Calculated properties

[DFT (PBE)] Ta3VS10 (P4mm): crystallographic density D_x = 3.242 g/cm3, average nearest-neighbour interatomic distance = 2.297 Å, cell parameter a = 6.422 Å, unit-cell edge length c = 11.36 Å, ⟨d⟩ from the V site to its 5 NNs = 2.280 Å
[DFT (PBE)] wurtzite aluminum antimonide, biaxially strained by -0.5% in the (11-20) plane: CBM effective mass = 0.15 m_0 [expt.: unstrained AlSb (F-43m): electron mass = 0.3 m_e (optical)]